Computed values

ruthenium ditelluride (RuTe₂) (Pa3̄, cubic); r²SCAN; bulk elastic modulus 120 GPa
LiCa2SbO (P4/mmm); DD-r2SCANH with spin-orbit coupling; offset of the lowest direct gap above the band gap computed with DD-r²SCANH 0.00 eV
Sn3WO6 (P21/m); r²SCAN; bulk elastic modulus 33 GPa
calcium peroxide (CaO₂) (C2/c, monoclinic), gap: G0W0; G₀W₀@r2SCAN; calculated minimum direct G0W0 band gap without excitonic effects 7.09 eV
Al₃GaP₂S₃ (P2₁, monoclinic), (1 0 0) face; r²SCAN; surface energy γ 0.58 J/m²
S₅Sc₄SiY₂ (C2/m, monoclinic), (1 3 1) face; PBEsol; work function 3.04 eV
La₄O₅Te (P3̄m1, trigonal); r²SCAN; magnetization M 0.00 μB/atom
O₆RbVW (Cc, monoclinic); r²SCAN; high-frequency dielectric constant ε∞ (r2SCAN) 4.81
F₃Sn (C2/c, monoclinic); r2SCAN+rVV10; crystal density 4.97 g cm⁻³; decomposition energy (negative if stable) -12 meV atom⁻¹; E_coh 4.14 eV/atom
BaFe₃PtSb₁₂ (R3̄, rhombohedral), temperature: 300, grain: 50; Boltzmann equation in PET-MAD, on a structure that the potential relaxed and DFT didn't; mean phonon thermal conductivity κph at 300 K and 50 nm grain size from the Boltzmann transport equation with a machine-learned interatomic potential 2.65 W/mK
diplatinum silicide (Pt₂Si) (P6̄2m, hexagonal); r²SCAN; rms group velocity of electrons at the Fermi energy 6.98 10⁵ m/s; plasma frequency along the a axis 3.63 eV; plasma frequency ωp along b 3.63 eV; plasma frequency along the c axis 4.54 eV
C₃LiN₁₅Na₈ (P4/mmm, tetragonal), (1 1 2) face; r²SCAN; surface energy γ 0.73 J/m²
BiO₂Zr₂ (I4/mmm, tetragonal); r²SCAN; magnetization M 0.00 μB/atom
MgSnO2F2 (Pmma); r²SCAN; bulk elastic modulus 147 GPa
Ca₂GeO₇Te (Imma, orthorhombic); HSE06; volume per atom 11.7 Å3/atom
AgAl₂LiSe₄ (I4̄, tetragonal), (1 0 2) face; r2SCAN+rVV10; surface energy γ 0.65 J/m²